DFT results

We ran HSE06 (partly with r2SCAN force constants) + T-matrix and Boltzmann transport on an Y-for-Al substitution (YAl) in zincblende aluminum monophosphide [F-43m] (neutral, 1e20 defects/cm³, 300 K, relaxation-time approximation) (remark: the same calculation in r2SCAN missed its lab check; from a small supercell, whose images affect the defect strongly) and found that its phonon frequency (below which 50% of the heat is carried) is 4.0 THz and its phonon mean free path (below which 50% of the heat is carried) is 85 nm.
When N on O's site next to N on O's site in monoclinic HfO2 [P21/c] (charge -1, spin 1/2, on the O site with 4 Hf at a mean 2.20 Å and the O site with 4 Hf at a mean 2.20 Å, about Ci symmetry, nucleus: Hf with 5 O at 2.05 to 2.26 Å and 2 N at 2.11 to 2.25 Å, 2.11 Å from the atom with the most spin, mean of 2 alike) is calculated with DD-PBE0 on HSE06 geometries (remark: this charge is never the stable one; the isotropic part lacks core polarization), the isotropic ¹⁷⁷Hf hyperfine coupling a is -23.7 MHz and the axial ¹⁷⁷Hf hyperfine coupling b (A∥ = a + 2b) is 2.73 MHz.
When one HF molecule in amorphous sp²-bonded BN (at one cell's lowest site, centred 2.79 Å from the nearest atom of the undisturbed glass, closest contact H to N 1.75 Å) is calculated with r2SCAN on r2SCAN+rVV10 geometries (remark: not checked against measurements; the glass is a bond-switching model; for the intact gas, which may also react with the glass), the solution energy (from the free gas, negative if bound) is -0.50 eV.
We ran binary-encounter-Bethe (BEB) theory on Hartree-Fock orbitals with an ωB97M-V threshold on gaseous Al(PH3) (name: (phosphine)aluminium) (remark: not checked against measurements) and found that its total electron-impact ionization cross section at 50 eV is 10.5 Å², its total electron-impact ionization cross section at 70 eV is 9.84 Å², its total electron-impact ionization cross section at 100 eV is 8.68 Å², its total electron-impact ionization cross section at 200 eV is 6.04 Å², its total electron-impact ionization cross section at 500 eV is 3.21 Å² and its total electron-impact ionization cross section at 1000 eV is 1.87 Å².
When the homogeneous gas reaction in which IrF6 and BCl3 swap ligands to yield IrClF5 and BCl2F is calculated with ωB97M-V//ωB97X-D3(BJ) (remark: not checked against measurements; strong spin-orbit coupling is left out), the transition-state enthalpy at 298 K (relative to the separated reactants, quartet path, step 2 of 2) is 47.8 kJ/mol.
We ran LAK on r2SCAN geometries on an O atom (bonded to 1 In and 2 Zn; to 1 In and 3 Zn without the defect; 2.73 Å from the defect) at an O vacancy (charge +2; the missing O was bonded to 1 In, 1 Ga and 2 Zn; nearest metals In at 2.2 Å, Zn at 2.6 Å, Zn at 2.8 Å, Ga at 2.9 Å and Zn at 3.0 Å) in amorphous 5:1:6 indium-gallium-zinc oxide (remark: such values missed their lab check; a learned potential made the glass; the structure isn't a minimum in HSE06) and found that its quadrupole coupling C_Q of ¹⁷O is 4.60 MHz.
When the gas-phase ligand exchange Pt(MeCp)(CH3)3 + AlH3 → PtH(CH3)3 + AlH2(MeCp) is calculated with ωB97X-D3(BJ), the Pt-C distance (reacting bond in the first reactant) is 2.31 Å, the Pt-C Mayer bond order (reacting bond in the first reactant) is 1.36, the Hirshfeld charge on the Pt in the first reactant is 0.49 e, the Al-H distance (reacting bond in the second reactant) is 1.59 Å, the Al-H Mayer bond order (reacting bond in the second reactant) is 0.95 and the Hirshfeld charge on the Al in the second reactant is 0.49 e.
When the gas-phase reaction MoOCl4 + Si(OH)(CH3)(OSiH3)2 → MoO(OSi(CH3)(OSiH3)2)Cl3 + HCl (second reactant: a molecular model of a silanol beside a methyl; surface modeled: a low-k organosilicate) is calculated with ωB97X-D3(BJ) (remark: the new group bends back onto the metal, which a surface may not allow), the Mo-O distance (new bond in the first product) is 1.84 Å, the Mo-O Mayer bond order (new bond in the first product) is 1.06 and the Hirshfeld charge on the Mo in the first product is 0.87 e.
We ran rev-vdW-DF2 on the surface reaction H2O(ads) + I(ads) → HI(ads) + OH(ads) on W(110) and found that its O-H distance in the transition state (breaking bond) is 1.91 Å, its H-I distance in the transition state (forming bond) is 1.72 Å, its magnitude of the transition state's imaginary frequency (rigid slab) is 279 cm-1, its net Bader charge on the adsorbate in the transition state is -0.60 e and its zero-point correction to the forward barrier is -0.14 eV.
We ran transition-state theory with Eckart tunneling on PW6B95-D3(BJ)//ωB97X-D3(BJ) on the homogeneous gas reaction in which Ir(CH2CHCH2)(CO)3 and BH3 swap ligands to yield IrH(CO)3 and BH2CH2CHCH2 (remark: not checked against measurements; a lower saddle may exist) and found that its log10 of the rate constant in cm³ molecule⁻¹ s⁻¹ (100 °C, high-pressure limit) is -16.4, its log10 of the rate constant in cm³ molecule⁻¹ s⁻¹ (200 °C, high-pressure limit) is -15.5, its log10 of the rate constant in cm³ molecule⁻¹ s⁻¹ (300 °C, high-pressure limit) is -14.8 and its log10 of the rate constant in cm³ molecule⁻¹ s⁻¹ (400 °C, high-pressure limit) is -14.3.
When an In atom (bonded to 5 O; to 6 O without the defect; 2.56 Å from the defect) at an O vacancy holding one H (charge -1; as H on metal; the missing O was bonded to 3 In and 1 Ga; nearest metals In at 2.1 Å, In at 2.3 Å, Ga at 2.4 Å, In at 2.6 Å and Ga at 3.7 Å) in am-InGaZnO4 is calculated with HSE06 on r2SCAN geometries (remark: such values missed their lab check, which had only other elements; a learned potential made the glass; metals trap two of the electrons, and in HSE06 such forms are almost never as stable as charge +1), the quadrupole coupling C_Q of ¹¹⁵In is -310 MHz.
When the dissociation of adsorbed RuF2 into adsorbed RuF and adsorbed F on the Ru/Si-terminated (110) surface of CsCl-type RuSi is calculated with r2SCAN+rVV10//rev-vdW-DF2 (remark: the same calculation in rev-vdW-DF2 missed its lab check), the activation barrier from the adsorbed reactant is 0.55 eV.